HSE predicts that B<sub>2</sub>NP in No. 115 (+1% axial strain in the [001] direction) has a computed lowest direct bandgap of 1.494 eV.
DFT-LDA gives CsPbSbBr6 in P312 a computed lowest direct bandgap of 2.635 eV.
evGW0@r2SCAN predicts that RbKTe in P4/nmm has a computed lowest direct bandgap of 3.670 eV.
PBE0-1/3 gives SnGeSi4 in P3m1 (at 2 GPa) a computed lowest direct bandgap of 2.069 eV.
HSE06+D3(BJ) predicts that dehydroxylated pyrophyllite (Al2Si4O11) in P-1 has a computed lowest direct bandgap of 6.182 eV.
HSE predicts that K<sub>2</sub>TaSBr<sub>5</sub> in No. 107 has a computed lowest direct bandgap of 2.689 eV.
WC predicts that Pb3S2Se in P-3m1 (remark: doubtful: the gap is so narrow that the bands may be crossed or inverted) has a computed lowest direct bandgap of 0.128 eV.
HSE predicts that Mg<sub>3</sub>Cd<sub>4</sub>S<sub>5</sub>Se<sub>2</sub> in No. 160 (same cell size and shape as Mg<sub>3</sub>Zn<sub>4</sub>S<sub>5</sub>Se<sub>2</sub>) has a computed lowest direct bandgap of 2.917 eV.
r2SCAN+rVV10 gives palmierite-type Ba<sub>3</sub>Nb<sub>2</sub>O<sub>8</sub> in No. 166 (biaxial ε<sub>∥</sub> = -3%, (10-10) plane) a computed lowest direct bandgap of 5.339 eV.
PBEsol0 predicts that AlSiP in No. 160 (biaxial ε<sub>∥</sub> = +0.75%, (11-20) plane) has a computed lowest direct bandgap of 3.269 eV.
In the lab, unstrained MgSe (zincblende, F-43m) shows a band gap of 4.0 eV. HSE12 gives zincblende magnesium selenide (biaxial ε<sub>∥</sub> = +1.2%, (001) plane) a computed lowest direct bandgap of 3.864 eV.
HSE predicts that In<sub>4</sub>S<sub>2</sub>Te<sub>3</sub>Se in No. 1 (biaxially strained by +2% in the (010) plane, cell otherwise fixed) has a computed lowest direct bandgap of 1.916 eV, a strain energy per atom of 3.583 meV/atom and an average in-plane stress (tensile positive) of 0.819 GPa.